At the SOGGA level, YSc2InN4 in P4/mmm (+1% biaxial strain parallel to (001)) shows an energy relative to the unstrained structure of 2.825 meV per atom and a mean biaxial stress (tension positive) of 3.770 GPa.

At the r²SCAN level, Heusler MnCo2Sb in Fm-3m shows a V/N of 13.3 Å³ per atom.

According to HSE06, Co3CuAl4 in P4/mmm (remark: without LO-TO splitting) has a highest-frequency Γ mode without LO–TO splitting of 430 cm^-1.

At the PBEsol level, Tl2AgIrCl6 in P-3m1 (at the lattice parameters of Cs2AgIrCl6) shows a theoretical bandgap energy of 1.74 eV.